Computed values

* VNbO4 (space group Pbcn), (010) surface, 5.7 Å film: WC work function 4.32 eV
* (110)-oriented ZnHf5 surface (space group P4/mmm), thickness t = 4.4 Å: r²SCAN work function 4.13 eV
* (010)-oriented In4Ni2MgCa surface (space group Amm2), thickness t = 6.3 Å: r²SCAN work function 3.83 eV
* (110)-oriented half-Heusler RuZrSb surface, thickness t = 11.1 Å: HISS work function 3.92 eV
* (100)-oriented Zn2MnN3 surface (space group Cmc21), thickness t = 9.4 Å: PBEsol (remark: not the ground state) work function 4.29 eV
* (101)-oriented In4Mg4Ba5 surface (space group C2/m), thickness t = 14.1 Å: TM work function 2.52 eV
* (100)-oriented Zr2Sc6O surface (space group C2/m), thickness t = 11.6 Å: HSE06 work function 3.37 eV
* NiCu (space group C2/m), (001) surface, 4.2 Å film: vdW-DF-cx work function 4.65 eV
* MgAg3Ga3 (space group R-3m), (11-20) surface, 8.3 Å film: HSEsol work function 4.16 eV
* (11-20)-oriented beta-Nb2C surface, thickness t = 8.1 Å: HISS work function 3.23 eV
* (001)-oriented ScY4La4 surface (space group I4/mmm), thickness t = 7.6 Å: r²SCAN work function 2.79 eV
* BaAuGa2, (11-20) film, about 9 Å thick (on the ordered crystal's own axes), with Cd for the outermost Ga: PBEsol work function 3.46 eV
* MgY5Sc4 (space group P4/mmm), (110) surface, 4.9 Å film: HSE06 work function 2.61 eV
* (101)-oriented Zn3TiZr2 surface (space group P4/mmm), thickness t = 9.2 Å: r²SCAN work function 3.82 eV
* (10-10)-oriented InNiY surface (space group P-62m), thickness t = 19.1 Å: WC work function 2.82 eV
* (101)-oriented Hf3Ge2 surface (space group P4/mbm), thickness t = 9.7 Å: r²SCAN work function 3.75 eV
* (11-20)-oriented Nb3TiC2As2 surface (space group P3m1), thickness t = 8.2 Å: optB88-vdW work function 4.33 eV
* SrAu2Al2 (space group I4/mmm), (100) surface, 8.6 Å film: r2SCAN+SOC work function 3.75 eV
* Ba3Al2Ge2 (space group Immm), (100) surface, 10.8 Å film: r²SCAN work function 2.92 eV
* (110)-oriented NiRh3 surface (space group Pmmm), thickness t = 8.6 Å: LDA work function 5.35 eV
* (100)-oriented Al3Ag surface (space group Pmmn), thickness t = 7.3 Å: PBEsol work function 4.13 eV
* ZrMn2Ge2, (100)-oriented slab, thickness ≈ 8 Å, indices referred to the ordered cell, Ti substituted for the outermost Mn: r²SCAN (remark: doubtful) work function 4.31 eV
* Mg2TiAu3 (space group P4/mmm), (101) surface, 12.1 Å film: LDA work function 3.76 eV
* Hf2S3Te, neutral S vacancy (site 1 of 3) in a sheet, 36-atom cell: optB88-vdW (remark: doubtful) work function 4.78 eV